Computed values

In6 La1 Y1 in P4/mmm, substitutional Zn impurity at the In site (next to 8 In, 2 La and 2 Y), 1 in 24 by r2SCAN+D3(BJ) → density of states within about 0.4 eV of the Fermi level 0.425 states/eV per atom